Hg2SeTe [Pmn21], (100) surface, 13.4 Å film | GW (G0W0 from PBE) | calculated smallest direct gap: 0.815 eV
In2Pd4LaMg [#166] | r2SCAN | volume per atom: 20 Å^3/atom
Ti2ZrN3 [#164], V(Zr)⁰, 48-atom cell | HSE12 | DOS near E_F (about ±0.4 eV): 0.271 states/eV per atom
Mg2Pd3Sn2 [R3m] | PBEsol | K_0: 105 GPa
chalcopyrite-type SnZnSb2, Si(Zn), 1 in 8 | r2SCAN (remark: doubtful: the moment doesn't fit the electron count, so bands are partly filled on this k-mesh) | net spin magnetisation per cell: 0.502 μ_B | max. atomic spin moment m_s: 0.038 μ_B
Ba5Mg4Ga [P4/mmm] | HSE06 (remark: doubtful) | DOS near E_F (about ±0.2 eV): 0.655 states/eV per atom
geikielite (MgTiO3) [R-3], Mn substituting for Mg, 1 in 8 | r2SCAN+rVV10 | substitutional energy: 2.1 eV
Ni5Co7 [#25] | r2SCAN | DOS near E_F (about ±0.4 eV): 0.968 states/eV per atom | spin polarization ratio near the Fermi energy: -73.76 % | max. atomic spin moment m_s: 1.952 μ_B
AgScF4 [#14] | PET-MAD-S 1.6 (machine-learned potential) (remark: without LO-TO splitting) | highest phonon wavenumber at q = 0 (without LO–TO splitting): 565 cm⁻¹
orthorhombic RuB2(110) surface, 7.3 Å film | BLYP | work function φ: 4.8 eV
Ga4CuY5(101) surface [#123], 13.7 Å film | HSE06 | DOS near E_F (about ±0.2 eV): 0.476 states/eV per atom
Pb3Bi2S6 [P-1] | r2SCAN | cell parameter a: 4.097 Å | lattice constant b: 7.114 Å | c-axis lattice parameter: 21.12 Å
TaB2 [I41/amd], (100) surface, 9.5 Å film | HSE06 (remark: doubtful: it includes the strain energy of another functional's geometry) | surface formation energy: 2.6 J/m²
Mo3Ta4 [#139] | r2SCAN | DOS near E_F (about ±0.4 eV): 0.867 states/eV per atom
W2RuCuAl4 [Pmm2], neutral Cu-on-Al antisite (next to 8 Al and 4 W), 32-atom cell | PBEsol | DOS near E_F (about ±0.4 eV): 0.600 states/eV per atom
Cu2Ni3 [#166] | PET-OMat-S (machine-learned potential) | volume per atom: 11 Å^3/atom
Si4Ge3Sn [#35] | CAM-B3LYP | calculated maximum gap around the Fermi energy: 3.051 eV | calculated HOMO-LUMO gap: 3.051 eV
KCrSeTe [R3m], (11-20) surface, 7.9 Å film | HSE06 | calculated electronic band gap: 0.8 eV
Hg5BeTe6(010) surface [#8], 6.7 Å film | LDA (remark: doubtful: it includes the strain energy of another functional's geometry) | surface formation energy: 0.3 J/m²
TeBr4 [#15], V(Br)⁰ (2-fold site), 30-atom cell | r2SCAN+D3(BJ) | calculated maximum gap around the Fermi energy: 0.795 eV | calculated HOMO-LUMO gap: 0.795 eV
Nb6Mn5Ru [Immm], (001) surface, 6.5 Å film | HISS | calculated electronic band gap: 0.0 eV
SnNbS3Se [#6] | HSE06+D3(BJ) | calculated electronic band gap: 0.0 eV
Al3In2Sc3N8 [#156], V(In)⁰ (site 2 of 2), 48-atom cell | HSE06 | calculated HOMO-LUMO gap: 1.013 eV | net spin magnetisation per cell: 3 μ_B | max. atomic spin moment m_s: 0.639 μ_B
GaNiPdMn [#119] | PET-OMat-S (machine-learned potential) | formation energy per atom: -0.4 eV atom⁻¹